Computed values

[HSE06] ordered HfS₀.₅Se₁.₅, two-dimensional crystal: EA = 4.81 eV
[HSE06] Mg₂BN₂Br, (010)-oriented slab, approx. thickness 10 Å, Ga instead of the outermost B: EA = 2.67 eV